{"formula": "Gd7HfV7SiO32", "sg": "Cm", "xc": "HSE06", "heat of formation [eV/atom]": -3.11}
{"formula": "Cs2RbAl2AsSe3", "sg": "P2_1/m, monoclinic", "xc": "G0W0@r2SCAN", "computed fundamental band gap from G₀W₀ [eV]": 3.19}
{"formula": "Hf2GeSb", "sg": "Cmcm, orthorhombic", "xc": "r²SCAN", "heat of formation [eV/atom]": -0.60}
{"formula": "PbTi2O6 (lead titanium oxide)", "sg": "C2/m, monoclinic", "xc": "HSE06", "computed E_gap [eV]": 2.37}
{"formula": "CuGa2O2(PO4)", "sg": "C2/c", "xc": "an optimally tuned hybrid (PBE-based, with a spin-orbit correction)", "min. direct gap minus Eg (optimally tuned hybrid DFT) [eV]": 0.00}
{"formula": "Ca3MgZrO6", "sg": "R-3c", "xc": "r²SCAN", "bulk elastic modulus [GPa]": 95}
{"formula": "KAsTeO6", "sg": "P-31c", "xc": "r²SCAN", "volume per atom [Å3/atom]": 14.6}
{"formula": "Ca2PbBiMn5AlO16", "sg": "Pm, monoclinic", "xc": "r2SCAN+U+rVV10", "heat of formation [eV/atom]": -2.20}
{"formula": "InAsTe3", "sg": "P21/m", "case": "(001) surface", "xc": "r2SCAN+rVV10", "WF [eV]": 5.27}
{"formula": "Ca4Au2Se3", "sg": "P-3m1", "xc": "r²SCAN", "magnetization M [μB per atom]": 0.00}
{"formula": "Mg9Sb2Te6", "sg": "P-3m1", "xc": "HSE06", "computed minimum vertical gap between the valence and conduction bands [eV]": 1.86}
{"formula": "(101)-oriented stannite CuZn2GaS4 surface", "xc": "r²SCAN", "surface formation energy [J m-2]": 0.64}
{"formula": "intermetallic Co2Ni2Pt5", "sg": "P4/mmm, tetragonal", "xc": "r²SCAN", "bulk elastic modulus [GPa]": 226}
{"formula": "intermetallic TiCo4Ni5", "sg": "Cmmm, orthorhombic", "xc": "r²SCAN", "remark": "the magnetic order is undecided", "maximum atomic magnetic moment μ_max [Bohr magnetons]": 2.03, "saturation magnetization [T]": 0.96, "modulus of the electron spin polarization P(EF) [%]": 41, "energy change from FM to the most stable non-FM ordering [meV per magnetic atom]": 1.9}
{"formula": "Hg9Te (mercury telluride)", "sg": "R3m, rhombohedral", "xc": "r2SCAN+rVV10", "magnetization M [μB per atom]": 0.00}
{"formula": "(010)-oriented wurtzite-derived Zn2SbN3 surface", "xc": "r2SCAN+rVV10", "surface formation energy [J m-2]": 1.54}